V_GaH_3 complex near the Al2O3/GaN(0001) interface, 0.8 Å deep in GaN, interface 1, Ga-face (0001) GaN/Al2O3 | HSE06 (remark: one site in one model; the defect moves or rebonds away from this site; includes a wider rearrangement of the stack; an unsure charge correction; its depth differs with its charge; this method missed its lab check) | transition level above valence band of GaN (+6/+5): 0.36 eV | transition level above valence band of GaN (+5/0): 0.61 eV
Ga dangling bond (backed by three N) with added NH2 near the interface of HfO2 on GaN(0001), 0.7 Å deep in GaN, interface 1, Ga-face (0001) GaN/HfO2 | HSE06 (remark: one site in one model; a lower structure may be missing; the passivant also bonds to other atoms; its depth differs with its charge; this method missed its lab check) | transition level above valence band of GaN (+2/0): 0.81 eV
F on N's site with added H near the interface of Si3N4 on the polar faces of GaN, 3.2 Å deep in GaN, interface 1, Ga-face (0001) GaN/Si3N4 | r2SCAN (remark: one site in one model; its depth differs with its charge; the same calculation in HSE06 missed its lab check) | transition level above valence band of GaN (+3/+1): 0.70 eV
an N vacancy near the interface of SiO2 on the polar faces of GaN, 3.2 Å into the GaN from interface 2, the N face, (000-1), of GaN against SiO2, at a site bonded to 4 Ga | HISS (remark: one site in one model; a metastable level in HSE06; not converged with the cell's size; the same calculation in HSE06 missed its lab check) | transition level above valence band of GaN (+3/+2): 1.27 eV | transition level above valence band of GaN (+2/+1): 1.16 eV
V_N near the Al0.5Ga0.5N/GaN(0001) interface, with the Al0.5Ga0.5N pseudomorphic, depth 1.5 Å in Al0.5Ga0.5N from interface 2, GaN N-face (000-1) contacting Al0.5Ga0.5N, bonded to 2 Al and 2 Ga | HSE06 (remark: one site in one model; a metastable level; this method missed its lab check) | transition level above valence band of GaN (+3/+2): 0.49 eV | transition level below conduction band of GaN (+3/+2): 2.72 eV | transition level above valence band of Al0.5Ga0.5N (+3/+2): 0.86 eV | transition level below conduction band of Al0.5Ga0.5N (+3/+2): 3.29 eV | transition level above valence band of GaN (+2/+1): 0.39 eV | transition level below conduction band of GaN (+2/+1): 2.83 eV
nitrogen vacancy near the Al2SiO5/GaN(0001) interface, GaN (000-1) N-face against Al2SiO5, interface 2, 3.5 Å into GaN, site bonded to 4 Ga | HISS (remark: one site in one model; the same calculation in HSE06 missed its lab check) | transition level above valence band of GaN (+1/-1): 3.82 eV
gallium vacancy near the heterointerface of pseudomorphic Al0.25Ga0.75N grown on GaN(0001), 4.2 Å into the Al0.25Ga0.75N from interface 1, the Ga face, (0001), of GaN against Al0.25Ga0.75N | HISS (remark: one site in one model; the defect moves or rebonds away from this site; the same calculation in HSE06 missed its lab check) | transition level above valence band of GaN (+4/+3): 0.52 eV | transition level above valence band of GaN (+3/0): 1.07 eV